Calculated properties

Formula	Symmetry	Theory	Result
FeNF2	No. 12	r2SCAN+U+rVV10	per-atom electron population of the occupied Fe(3d) states 6.1; Fe 3d-band center vs. VBM (occupied states) -3.34 eV; per-atom electron population of the occupied N(2p) states 3.0; N 2p-band center vs. VBM (occupied states) -5.68 eV; per-atom electron population of the occupied F(2p) states 5.7; F 2p-band center vs. VBM (occupied states) -5.26 eV
Zr3Ru4Sn	R-3m	DFT-r2SCAN	calculated minimum direct energy gap 0.10 eV; calculated band-gap energy (incl. SOC) 0.09 eV
Tm2S3	No. 11	DFT-r2SCAN	average Bader volume of Tm 14.4 Å3; average Bader volume of S 27.2 Å3
CsRaP	Pnma	r2SCAN+rVV10	formation energy per atom -0.82 eV/atom
CaLaCuSi3	No. 69	DFT-r2SCAN	principal EFG component V_zz at the Ca site -0.03 ×10²¹ V/m²; principal EFG component V_zz at the La site 2.29 ×10²¹ V/m²; quadrupole asymmetry parameter for lanthanum 0.31; abs(C_Q) for La 11.4 MHz; maximum lanthanum nuclear quadrupole resonance (NQR) frequency 2.42 MHz; principal EFG component V_zz at the Cu site 4.33 ×10²¹ V/m²
ZnV2O(PO4)2	Pnma	r2SCAN+U	valence-band effective DOS at 300 K 1e+20 per cm³; VB1–VB2 splitting in the spin channel of the VBM 0.00 eV; magnitude of the VBM offset between spin channels 2.06 eV
CaSn3Te4	No. 139	r2SCAN+rVV10 shifted to the HSE06 gap	RI at 589 nm (polarization ⊥ c) 3.14; index of refraction for c-polarized light (589 nm) 3.71
V5Mn	Cmmm	DFT-r2SCAN	average Bader volume of V 12.6 Å3; average Bader volume of Mn 15.4 Å3